Simulation summary

C-site Ge (Ge_C) in 4H-silicon carbide (4H, hex. C lattice site, uncharged, 1E+20 defects/cc) was studied in HSE06 (partly with r2SCAN force constants) + T-matrix and Boltzmann transport (remark: the same calculation in r2SCAN missed its lab check), where its κL (⊥ c, 300 K) equals 198 W/m-K and its κph(300 K) along c equals 176 W/m-K.
Within HSE06 (partly with r2SCAN force constants) + T-matrix and Boltzmann transport, Zr-site In (In_Zr) in monoclinic zirconium dioxide (charge state -1, free-carrier scattering neglected, defect concentration 1 × 10²⁰ cm⁻³, directionally averaged) (remark: the same calculation in r2SCAN missed its lab check on dopants that give free carriers; the host's anharmonic force constants fit less well than usual) is found to have a lattice thermal conductivity at 300 K with defect scattering from the mass difference only of 11.0 W/m-K.
Within r2SCAN + T-matrix and Boltzmann transport, a substitutional Sc dopant (Sc_C) in cubic diamond (carbon) (charge state -1, free-carrier scattering neglected) (remark: this method missed its lab check on dopants that give free carriers; may not be converged in the phonon mesh) is found to have a kL (300 K, defect conc. 1e17 cm⁻³) of 2310 W/m-K, a phononic thermal conductivity at 300 K with 1 × 10¹⁸ defects per cubic centimeter of 2150 W/m-K, a lattice thermal conductivity κl (300 K, 1e19 defects/cm³) of 1440 W/m-K and a κ_latt(300 K) at a defect concentration of 1×10²⁰ cm⁻³ of 461 W/m-K.
Within r2SCAN + T-matrix and Boltzmann transport, Al-site Zr (Zr_Al) in zincblende aluminum arsenide [No. 216] (charge state +1, free-carrier scattering neglected) (remark: this method missed its lab check on dopants that give free carriers; the defect's scattering is probably a little low) is found to have a kL (300 K, defect conc. 1e17 cm⁻³) of 99.9 W/m-K, a phononic thermal conductivity at 300 K with 1 × 10¹⁸ defects per cubic centimeter of 95.2 W/m-K, a lattice thermal conductivity κl (300 K, 1e19 defects/cm³) of 71.6 W/m-K, a κ_latt(300 K) at a defect concentration of 1×10²⁰ cm⁻³ of 32.9 W/m-K and a lattice part of the thermal conductivity at 300 K with 1 × 10²¹ defects per cm³ of 11.6 W/m-K.
Mo on Ga's site in zinc-blende GaAs [F-43m] (charge +1, 2 unpaired electrons, no free-carrier scattering, 1e20 defects/cm³) was studied in PBEsol (partly with r2SCAN force constants) + T-matrix and Boltzmann transport (remark: the same calculation in r2SCAN missed its lab check on dopants that give free carriers; the defect's scattering is probably a little low; leaves out scattering by the defect's spin or reorientation; from a small supercell, whose images affect the defect strongly), where its κL (300 K, boundary MFP 20 nm) equals 5.05 W/m-K, its κL (300 K, boundary MFP 100 nm) equals 10.0 W/m-K and its κL (300 K, boundary MFP 1000 nm) equals 17.9 W/m-K.
Within r2SCAN + T-matrix and Boltzmann transport, Al-site Ge (Ge_Al) in 2H-aluminum nitride (1×10²⁰ cm⁻³ of defects in the +1 charge state, neglecting phonon-carrier scattering) (remark: this method missed its lab check on dopants that give free carriers; the defect's scattering is probably a little low) is found to have a κL (⊥ c, 300 K) of 192 W/m-K and a κph(300 K) along c of 186 W/m-K.
Within HSE06 (partly with r2SCAN force constants) + T-matrix and Boltzmann transport, interstitial Cr in diamond cubic Si [Fd-3m] (charge +1, 5 unpaired electrons, no free-carrier scattering, 1e20 defects/cm³) (remark: the same calculation in r2SCAN missed its lab check on dopants that give free carriers; leaves out scattering by the defect's spin or reorientation) is found to have a κL (300 K, boundary MFP 20 nm) of 13.2 W/m-K, a κL (300 K, boundary MFP 100 nm) of 25.3 W/m-K and a κL (300 K, boundary MFP 1000 nm) of 42.3 W/m-K.
Mg-site In (In_Mg) in cubic magnesium oxide [No. 225] (charge state +1, free-carrier scattering neglected) was studied in HSE06 (partly with r2SCAN force constants) + T-matrix and Boltzmann transport (remark: the same calculation in r2SCAN missed its lab check on dopants that give free carriers; the defect's scattering is probably a little low), where its kL (300 K, defect conc. 1e17 cm⁻³) equals 54.8 W/m-K, its phononic thermal conductivity at 300 K with 1 × 10¹⁸ defects per cubic centimeter equals 54.6 W/m-K, its lattice thermal conductivity κl (300 K, 1e19 defects/cm³) equals 52.3 W/m-K, its κ_latt(300 K) at a defect concentration of 1×10²⁰ cm⁻³ equals 41.0 W/m-K and its lattice part of the thermal conductivity at 300 K with 1 × 10²¹ defects per cm³ equals 19.2 W/m-K.